Formula; Space group; Functional; Remark; ΔH_f [eV atom⁻¹]
GeO₈Si₃; #149; SevenNet-0+D3(BJ) (machine-learned potential); -; -2.5
Au₂Cl₆CsLi; #119; PBEsol; -; -0.9
AlGa₂LuS₆; #146; r2SCAN; -; -1.2
IIn₄SSe₂; #8; PW91; doubtful: it includes the strain energy of another functional's geometry; -0.4